DFT results

amorphous InGaZnO$_{4}$ with a low mass density of 4.75 g cm⁻³, Ga atom (bonded to 4 O; 3.73 Å from the defect) at an O vacancy holding one H (charge -1; as H on metal; the missing O was bonded to 2 In, 1 Ga and 1 Zn; nearest metals Ga at 1.7 Å, Zn at 2.6 Å, In at 2.6 Å, In at 3.0 Å and Zn at 3.4 Å) by DFT (r2SCAN) (remark: not checked against measurements; a learned potential made the glass; it may ionize in a larger cell; metals trap two of the electrons, and in HSE06 such forms are almost never as stable as charge +1; includes a lasting rearrangement of the glass; without the cell's charged background, about 0.2 eV higher per unit of positive charge; with the core hole its sign may differ) -> Ga 1s BE shift (initial state only) vs. mean Ga BE of the defect-free film -0.33 eV, initial-state Ga 1s core-level shift (CLS) from the same atom's binding energy in the pristine structure -0.43 eV
amorphous indium gallium oxide with an atomic In:Ga ratio of 1:1, Ga atom (bonded to 5 O; 3.54 Å from the defect) at an O vacancy (charge 0; the missing O was bonded to 2 In and 1 Ga; nearest metals In at 1.8 Å, In at 2.3 Å, Ga at 3.0 Å, Ga at 3.1 Å and Ga at 3.3 Å) by DFT (r2SCAN) (remark: not checked against measurements; a learned potential made the glass; with the core hole its sign may differ) -> Ga 1s BE shift (initial state only) vs. mean Ga BE of the defect-free film -0.41 eV, initial-state Ga 1s core-level shift (CLS) from the same atom's binding energy in the pristine structure 0.06 eV
amorphous indium gallium zinc oxide with an atomic ratio of In:Ga:Zn = 1:4:1, Ga atom (bonded to 4 O; 3.13 Å from the defect) at an O vacancy (charge 0; the missing O was bonded to 1 In and 2 Ga; nearest metals Ga at 1.3 Å, Ga at 1.7 Å, In at 2.5 Å, Ga at 3.1 Å and Ga at 3.4 Å) by DFT (r2SCAN) (remark: not checked against measurements; a learned potential made the glass; with the core hole its sign may differ) -> Ga 1s BE shift (initial state only) vs. mean Ga BE of the defect-free film 0.03 eV, initial-state Ga 1s core-level shift (CLS) from the same atom's binding energy in the pristine structure 0.04 eV
amorphous indium gallium zinc oxide with an atomic ratio of In:Ga:Zn = 2:1:2, Ga atom (bonded to 4 O; 3.91 Å from the defect) at interstitial H (charge -1; as H on metal; nearest metals Zn at 1.6 Å, In at 2.0 Å, Zn at 2.8 Å, Zn at 3.5 Å and Zn at 3.6 Å) by DFT (r2SCAN) (remark: not checked against measurements; a learned potential made the glass; usually not the lowest form at this charge; without the cell's charged background, about 0.2 eV higher per unit of positive charge; with the core hole its sign may differ) -> Ga 1s BE shift (initial state only) vs. mean Ga BE of the defect-free film -0.09 eV, initial-state Ga 1s core-level shift (CLS) from the same atom's binding energy in the pristine structure -0.04 eV
amorphous Ga$_{2}$O$_{3}$, Ga atom (bonded to 5 O; 3.47 Å from the defect) at an O vacancy (charge +2; the missing O was bonded to 3 Ga; nearest metals Ga at 1.7 Å, Ga at 2.0 Å, Ga at 2.0 Å, Ga at 3.0 Å and Ga at 3.5 Å) by DFT (r2SCAN) (remark: not checked against measurements; a learned potential made the glass; includes a lasting rearrangement of the glass; without the cell's charged background, about 0.2 eV higher per unit of positive charge; with the core hole its sign may differ) -> Ga 1s BE shift (initial state only) vs. mean Ga BE of the defect-free film -0.01 eV, initial-state Ga 1s core-level shift (CLS) from the same atom's binding energy in the pristine structure 0.17 eV
amorphous indium gallium oxide with an atomic In:Ga ratio of 1:5, Ga atom (bonded to 5 O; to 4 O without the defect; 2.67 Å from the defect) at an O vacancy (charge 0; the missing O was bonded to 3 Ga; nearest metals Ga at 1.4 Å, Ga at 1.5 Å, Ga at 2.3 Å, Ga at 2.7 Å and Ga at 3.4 Å) by DFT (r2SCAN) (remark: not checked against measurements; a learned potential made the glass; includes a lasting rearrangement of the glass; with the core hole its sign may differ) -> Ga 1s BE shift (initial state only) vs. mean Ga BE of the defect-free film -0.15 eV, initial-state Ga 1s core-level shift (CLS) from the same atom's binding energy in the pristine structure 0.10 eV
amorphous In-Ga-Zn oxide (In:Ga:Zn = 2:2:1), Ga atom (bonded to 5 O; 3.00 Å from the defect) at interstitial H (charge -1; as H on metal; nearest metals Ga at 1.7 Å, Zn at 1.8 Å, Zn at 2.7 Å, Ga at 3.0 Å and Ga at 3.1 Å) by DFT (r2SCAN) (remark: not checked against measurements; a learned potential made the glass; usually not the lowest form at this charge; without the cell's charged background, about 0.2 eV higher per unit of positive charge; with the core hole its sign may differ) -> Ga 1s BE shift (initial state only) vs. mean Ga BE of the defect-free film -0.05 eV, initial-state Ga 1s core-level shift (CLS) from the same atom's binding energy in the pristine structure -0.05 eV
amorphous In-Ga-Zn oxide (In:Ga:Zn = 1:3:6), Ga atom (bonded to 4 O; 2.77 Å from the defect) at an O vacancy (charge +2; the missing O was bonded to 1 Ga and 3 Zn; nearest metals Zn at 1.9 Å, Zn at 2.4 Å, Ga at 2.8 Å, Zn at 3.0 Å and Zn at 3.1 Å) by DFT (r2SCAN) (remark: not checked against measurements; a learned potential made the glass; without the cell's charged background, about 0.2 eV higher per unit of positive charge; with the core hole its sign may differ) -> Ga 1s BE shift (initial state only) vs. mean Ga BE of the defect-free film 0.15 eV, initial-state Ga 1s core-level shift (CLS) from the same atom's binding energy in the pristine structure 0.27 eV
amorphous indium gallium zinc oxide with an atomic ratio of In:Ga:Zn = 3:1:1, Ga atom (bonded to 4 O; 3.58 Å from the defect) at an O vacancy (charge +2; the missing O was bonded to 2 In and 2 Zn; nearest metals Zn at 2.2 Å, Zn at 2.7 Å, In at 2.9 Å, Ga at 3.1 Å and Ga at 3.1 Å) by DFT (r2SCAN) (remark: not checked against measurements; a learned potential made the glass; without the cell's charged background, about 0.2 eV higher per unit of positive charge; with the core hole its sign may differ) -> Ga 1s BE shift (initial state only) vs. mean Ga BE of the defect-free film -0.11 eV, initial-state Ga 1s core-level shift (CLS) from the same atom's binding energy in the pristine structure -0.22 eV
amorphous Ga-Zn oxide (Ga:Zn = 5:1), Ga atom (bonded to 5 O; 2.77 Å from the defect) at interstitial H (charge -1; as H on metal; nearest metals Ga at 1.6 Å, Ga at 2.5 Å, Ga at 2.8 Å, Ga at 3.0 Å and Ga at 3.3 Å) by DFT (r2SCAN) (remark: not checked against measurements; a learned potential made the glass; usually not the lowest form at this charge; without the cell's charged background, about 0.2 eV higher per unit of positive charge; with the core hole its sign may differ) -> Ga 1s BE shift (initial state only) vs. mean Ga BE of the defect-free film -0.56 eV, initial-state Ga 1s core-level shift (CLS) from the same atom's binding energy in the pristine structure -0.18 eV
amorphous In-Ga-Zn oxide (In:Ga:Zn = 1:2:1), Ga atom (bonded to 4 O; 3.97 Å from the defect) at interstitial H (charge +1; as a hydroxyl; nearest metals In at 2.7 Å, Ga at 2.9 Å, In at 2.9 Å, Ga at 3.2 Å and Ga at 3.3 Å) by DFT (r2SCAN) (remark: not checked against measurements; a learned potential made the glass; includes a lasting rearrangement of the glass; without the cell's charged background, about 0.2 eV higher per unit of positive charge; with the core hole its sign may differ) -> Ga 1s BE shift (initial state only) vs. mean Ga BE of the defect-free film -0.13 eV, initial-state Ga 1s core-level shift (CLS) from the same atom's binding energy in the pristine structure 0.00 eV
amorphous In-Ga-Zn oxide (In:Ga:Zn = 4:2:3), Ga atom (bonded to 6 O; to 5 O without the defect; 2.50 Å from the defect) at interstitial H (charge +1; as a hydroxyl; nearest metals Ga at 2.5 Å, In at 2.5 Å, In at 2.6 Å, Ga at 2.7 Å and In at 2.8 Å) by DFT (r2SCAN) (remark: not checked against measurements; a learned potential made the glass; without the cell's charged background, about 0.2 eV higher per unit of positive charge; with the core hole its sign may differ) -> Ga 1s BE shift (initial state only) vs. mean Ga BE of the defect-free film -0.04 eV, initial-state Ga 1s core-level shift (CLS) from the same atom's binding energy in the pristine structure 0.08 eV